Computed values

When an atomically thin sheet of TiGeTe6 (C2/m, no. 12) (1L nanosheet) is calculated with r²SCAN+D3(BJ), the hole eff. mass (directional harmonic avg.) is 0.142 m₀.
We ran HLE16 on an atomically thin sheet of Ga2TeSe (P6_3mc, no. 186) (1L nanosheet) and found that its hole eff. mass (directional harmonic avg.) is 2.781 m₀.